Calculated properties

When TaW2 in Fmmm, #69 (+1.2% axial strain in the [001] direction) is calculated with EAM (force field), the elastic strain energy is 2.379 meV atom⁻¹ and the uniaxial tensile stress (negative in compression) is 3.877 GPa.
We ran PBE on cinnabar-type CdTe in P3121 (-1.5% biaxial strain in the (10-10) plane) and found that its elastic strain energy is 3.220 meV atom⁻¹ and its mean in-plane stress (negative in compression) is -1.022 GPa.
When HgB2TiO6 in R-3, #148 ((0001) biaxial strain, ε = -0.75%) is calculated with PBE, the elastic strain energy is 1.026 meV atom⁻¹ and the mean in-plane stress (negative in compression) is -2.012 GPa.
We ran MACE-MPA-0 (machine-learned potential) on ordered Mg0.125Cd0.375Zn0.5O in P3m1, #156 (+1% axial strain in the [0001] direction) and found that its elastic strain energy is 0.555 meV atom⁻¹ and its uniaxial tensile stress (negative in compression) is 1.290 GPa.
We ran PBE+D3(BJ) on W2MoS3Se3 in Cm, #8 ((001) in-plane biaxial strain of +1.6%, no out-of-plane cell relaxation) and found that its elastic strain energy is 3.961 meV atom⁻¹ and its mean in-plane stress (negative in compression) is 2.249 GPa.
We ran PW91 on CuAu-ordered Ga2AsSb in P-4m2 (-1% uniaxial strain along [001]) and found that its elastic strain energy is 0.539 meV atom⁻¹ and its uniaxial tensile stress (negative in compression) is -0.609 GPa.
We ran MACE-MPA-0 (machine-learned potential) on ordered Ba0.5Ca0.5TiO3 in Pmm2, #25 (+4.5% axial strain in the [010] direction) and found that its elastic strain energy is 9.816 meV atom⁻¹ and its uniaxial tensile stress (negative in compression) is 6.156 GPa.
When Al4P2BiSb in Pmm2, #25 (+2.4% axial strain in the [010] direction) is calculated with PBEsol, the elastic strain energy is 3.995 meV atom⁻¹ and the uniaxial tensile stress (negative in compression) is 2.119 GPa.